Computed values

Crystal	Symmetry	Case	Functional	Computed energy band gap [eV]
Pt₂SSe₃	P2/m	-	DFT (r2SCAN)	0.00
GeSiO₄	Pc	-	PBE0@PBE	7.42
La₂YAl₃O₉	Cmmm	at 12 gigapascals	PBE0@PBE	5.78
InScO₃	P6₃/mmc	using the InGaO₃ cell parameters	DFT-PBE	2.80